We ran GFN1-xTB (tight binding) on Al3P2As (P3m1) (+0.75% biaxial strain in the (0001) plane) and found that its average volume per atom is 21.7 A^3/atom. We ran DFT-PBEsol on ZrPtO4 (I41md) and found that its bulk modulus is 228 GPa. When BeZn2CdTe4 (P-42m) is calculated with MGGAC, the CBM effective mass is 0.29 mₑ. When cubic CrFe4Pd (F-43m, No. 216) is calculated with mBEEF, the formation energy from the elements is 0.19 eV atom⁻¹. When rhombohedral CuGaSn2O6 (R3, No. 146) is calculated with DFT-PBEsol, the average volume per atom is 11.3 A^3/atom. We ran GFN1-xTB (tight binding) on trigonal Sn2GeSi9 (P3m1, No. 156) (+1.2% strain applied along the [0001] axis) and found that its average volume per atom is 23.7 A^3/atom. When tetragonal NaCaAsO4 (I-4, No. 82) is calculated with DFT-HSE06, the computed band gap Eg is 5.59 eV. We ran DFT-r2SCAN on tetragonal CaPdAlSi2 (I-4m2, No. 119) (ε_biax = +1.2% in the (100) plane) and found that its unit-cell parameter c is 10.66 Å, its volumetric mass density is 4.280 g/cc, its avg. NN distance rNN is 2.578 Å, its min. Ca–1NN distance is 3.123 Å, its d_max from Ca to its first coordination shell is 3.380 Å and its strain perpendicular to the (100) plane is -0.829 %. When trigonal Al6P2AsSb3 (P3m1, No. 156) (ε_biax = +1.5% in the (11-20) plane) is calculated with DFT-r2SCAN, the average volume per atom is 25.7 A^3/atom. We ran HSE12s on tetragonal rutile vanadium dioxide (at p = 5 GPa) and found that its net spin moment is 0.33 μ_B/atom. We ran DFT-r2SCAN on orthorhombic Al3As2Sb (Cmc21, No. 36) (remark: without LO-TO splitting) and found that its maximum zone-center phonon frequency (no LO-TO splitting) is 370 cm-1. We ran DFT (LDA) on Ba4SeTe3 (Cmmm) and found that its ε∞ (isotropic average) is 5.964 and its zero-frequency electronic refractive index (directional average) is 2.442. We ran DFT-HSE06 on Na2YSbO4 (P2/m) and found that its computed smallest direct gap is 2.659 eV, its hole effective mass (harmonic mean over directions) is 0.931 mₑ, its GH is 48.45 GPa, its Young's modulus E in the Hill approximation is 122.5 GPa, its Poisson's ratio from the Hill-averaged bulk and shear moduli is 0.264 and its longitudinal wave velocity of the polycrystalline aggregate is 5.642 km s⁻¹. We ran DFT-HSE06 on Rb4AuCl3 (Pm-3m) and found that its computed smallest direct gap is 4.319 eV. We ran DFT-HSE06 on rhombohedral Na3Ag3Sb2 (R-3m, No. 166) and found that its computed smallest direct gap is 1.078 eV. When tetragonal Y3Rh2Ag (P4/mmm, No. 123) is calculated with DFT-PBEsol (remark: without LO-TO splitting), the maximum zone-center phonon frequency (no LO-TO splitting) is 192 cm-1.